{"formula": "SnICl", "sg": "Pca21", "xc": "r²SCAN+rVV10", "net moment [μB/atom]": 0.00}
{"formula": "MgNiIr5CdB2", "sg": "Cmmm", "case": "(010) surface plane", "xc": "DFT-r2SCAN", "surface energy [J/m2]": 1.89}
{"formula": "NiPdP4", "sg": "P-1", "xc": "r²SCAN+D4", "shear modulus [GPa]": 71, "Young's modulus [GPa]": 179}
{"formula": "Ca6MnN5", "sg": "P63/mcm", "case": "(10-13) surface plane", "xc": "DFT-r2SCAN", "remark": "may be polar", "surface energy [J/m2]": 1.05}
{"formula": "Pb4TiIr3O14", "sg": "R-3m", "case": "(0001) surface plane", "xc": "DFT-r2SCAN", "surface energy [J/m2]": 1.14}
{"formula": "ordered InSb0.25As0.25P0.5", "sg": "I-4", "xc": "r²SCAN+rVV10", "volume [Å³/atom]": 28.2}
{"formula": "In7Ga8Al16IrO48", "sg": "P2", "xc": "DFT-HSE06", "volume [Å³/atom]": 11.5}
{"formula": "InGa2Te3", "sg": "C2/m", "case": "(001) surface plane", "xc": "r²SCAN+rVV10", "surface energy [J/m2]": 0.10}
{"formula": "LiVO2(OH)2", "sg": "P1", "case": "(110) surface plane", "xc": "r²SCAN+rVV10", "remark": "may be polar", "surface energy [J/m2]": 0.46}
{"formula": "Cs4PtTe", "sg": "Pmn21", "xc": "r²SCAN+rVV10", "theoretical least direct gap [eV]": 2.09}
{"formula": "BaGa12O19", "sg": "P63mc", "xc": "DFT-HSE06", "theoretical band gap [eV]": 4.12}
{"formula": "alpha-VO(SO4)", "sg": "P4/n", "xc": "r²SCAN+U", "shear modulus [GPa]": 49, "Young's modulus [GPa]": 112}
{"formula": "ordered Sr0.5Ca0.5Bi", "sg": "P-6m2", "xc": "r²SCAN+rVV10", "bulk modulus [GPa]": 35}
{"formula": "RaPbS2", "sg": "P21/c", "xc": "DFT-r2SCAN", "energy of formation [eV/atom]": -1.48}
{"formula": "Re2B3", "sg": "P63/mmc", "xc": "DFT-r2SCAN", "shear modulus [GPa]": 271, "Young's modulus [GPa]": 650}
{"formula": "Pd5Cd", "sg": "C2/m", "xc": "DFT-r2SCAN", "remark": "the magnetic order is undecided", "largest atomic moment [μB]": 0.12, "magnetisation [T]": 0.06, "size of the spin polarisation at Fermi level [%]": 32, "lead of parallel spins over the best other order [meV per magnetic atom]": 1}
{"formula": "Sc2SiTe", "sg": "Cmcm", "case": "(010) surface", "xc": "DFT-r2SCAN", "surface energy [J/m2]": 0.10}
{"formula": "CsBa2ReO6", "sg": "P21/c", "xc": "DFT-r2SCAN", "volume [Å³/atom]": 17.5}
{"formula": "Fe12CN2", "sg": "P312", "case": "(0001) surface plane", "xc": "DFT-r2SCAN", "surface energy [J/m2]": 2.12}
{"formula": "Sr3Al2O5Te", "sg": "P4/mmm", "xc": "DFT-r2SCAN", "bulk modulus [GPa]": 104}
{"formula": "Sc2FeRu2Al", "sg": "Cmcm", "xc": "DFT-r2SCAN", "shear modulus [GPa]": 49, "Young's modulus [GPa]": 132}
{"formula": "ScTa2N3", "sg": "P63/mmc", "xc": "DFT-r2SCAN", "theoretical band gap [eV]": 0.00}
{"formula": "Cu3Al2", "sg": "Cmcm", "case": "(010) surface plane", "xc": "DFT-r2SCAN", "surface energy [J/m2]": 1.19}
{"formula": "Mo8Re4PdSb2", "sg": "I4/mmm", "xc": "DFT-r2SCAN", "density [g/cm³]": 12.56, "cohesive energy [eV/atom]": 5.54, "states at Fermi level [per eV per atom]": 0.653}
{"formula": "LiIn5Se8", "sg": "F-43m", "case": "temperature: 300", "xc": "Boltzmann equation in PET-MAD, on a structure that the potential relaxed and DFT didn't", "share of the lattice thermal conductivity that is tunnelling between modes at 300 K by the Boltzmann equation in a learned potential [%]": 10.00, "share of the heat-carrying phonons' scattering that is by four-phonon collisions at 300 K by the Boltzmann equation in a learned potential [%]": 9.0, "free path beyond which half of the heat is carried at 300 K by the Boltzmann equation in a learned potential [nm]": 81.8, "lattice thermal conductivity along a at 300 K by the Boltzmann equation in a learned potential [W/(m K)]": 2.14, "lattice thermal conductivity along b at 300 K by the Boltzmann equation in a learned potential [W/(m K)]": 2.14, "lattice thermal conductivity along c at 300 K by the Boltzmann equation in a learned potential [W/(m K)]": 2.14}
{"formula": "Ba3Ge4", "sg": "P42/mnm", "xc": "DFT-PBEsol", "net moment [μB/atom]": 0.00}
{"formula": "Y2Bi2O7", "sg": "C2221", "xc": "DFT-r2SCAN", "volume [Å³/atom]": 14.3}
{"formula": "Na2MgI2Br2", "sg": "Cmmm", "xc": "r²SCAN+rVV10", "density [g/cm³]": 3.75, "energy above competing phases [meV/atom]": 25, "cohesive energy [eV/atom]": 2.97}
{"formula": "Bi2O(SeO3)(SeO4)", "sg": "C2/c", "xc": "HSE06+D3", "theoretical band gap [eV]": 4.48}
{"formula": "ZrNS", "sg": "R-3m", "xc": "DFT-r2SCAN", "remark": "the magnetic order is undecided", "largest atomic moment [μB]": 0.17, "magnetisation [T]": 0.07, "size of the spin polarisation at Fermi level [%]": 12, "lead of parallel spins over the best other order [meV per magnetic atom]": 1.1}
{"formula": "ordered AgIn0.5Ga0.5SeS", "sg": "C2", "xc": "r²SCAN+rVV10", "density [g/cm³]": 5.33, "energy above competing phases [meV/atom]": 16, "cohesive energy [eV/atom]": 3.49}
{"formula": "LaYSe3", "sg": "Fddd", "case": "(010) surface", "xc": "r²SCAN+rVV10", "ionization energy [eV]": 5.18}